## tetragonal VMn4Ga3 [P4/mmm, no. 123]
r2SCAN results
spectral extent of optical hyperbolicity: 0.00 eV
absorptive part ε_2 of the interband dielectric function averaged from 800 to 2500 nm: 29

## tetragonal YSn3 [I4/mmm, no. 139], 119Sn Mössbauer parameters
r2SCAN results
mean IS (vs. CaSnO3 or SnO2): 2.47 mm/s

## triclinic MnIn(BO3)2 [P-1, no. 2]
GW (G₀W₀@r2SCAN) results
calculated band gap: 3.00 eV

## Mg2In5Bi4 [P2/m]
r2SCAN+rVV10 results
cell volume per atom: 28.0 Å³ per atom

## hexagonal Er5Ge3C [P63/mcm, no. 193]
r2SCAN results
number of electrons in occupied 5d states per Er atom: 2.0
number of electrons in occupied 4s states per Ge atom: 1.4
occupied Ge 4s band center relative to the Fermi level: -8.17 eV
number of electrons in occupied 4p states per Ge atom: 3.2
occupied Ge 4p band center relative to the Fermi level: -1.93 eV
number of electrons in occupied 2p states per C atom: 3.3

## tetragonal La2CuAl7 [P4mm, no. 99]
r2SCAN results
remark: metallic, and in good metals electrons carry most of the heat
electronic thermal conductivity from the Wiedemann–Franz law at 300 K: 21 W m⁻¹ K⁻¹
ratio of bulk modulus to shear modulus: 1.55
speed of longitudinal sound waves: 5.84 km/s
v_t: 3.44 km/s
average elastic wave velocity v_m: 3.82 km/s
Debye temperature (Θ_D): 416 K
minimum phonon thermal conductivity: 0.95 W m⁻¹ K⁻¹

## tetragonal NbW4Ir5 [P4/mmm, no. 123]
r2SCAN results
formation enthalpy: -0.35 eV/atom

## monoclinic LaP7 [P21/c, no. 14]
r2SCAN results
number of electrons in occupied 5d states per La atom: 1.9
lanthanum 5d band centre (filled states only, valence band top at zero): -2.53 eV
number of electrons in occupied 4f states per La atom: 0.2
lanthanum 4f band centre (filled states only, valence band top at zero): -1.27 eV
number of electrons in occupied 3p states per P atom: 3.4
phosphorus 3p band centre (filled states only, valence band top at zero): -3.74 eV

## tetragonal Co3Pt [I4/mmm, no. 139]
r2SCAN results
net spin moment: 1.56 μ_B/atom

## monoclinic La2ONAt [C2/m, no. 12]
r2SCAN+rVV10 shifted to the HSE06 gap results
zero-frequency electronic refractive index: 2.34
optical dielectric constant: 5.50
n(589 nm): 2.46
long-wavelength refractive-index anisotropy: 0.156
birefringence at 589 nm: 0.197
Abbe number: 15

## C9H17NO6 [P21]
r2SCAN+rVV10 results
number of electrons in occupied 2p states per N atom: 3.7
nitrogen 2p band centre (filled states only, valence band top at zero): -6.58 eV

## TlPbPS4 [P21/m]
r2SCAN+rVV10 results
formation enthalpy: -0.55 eV/atom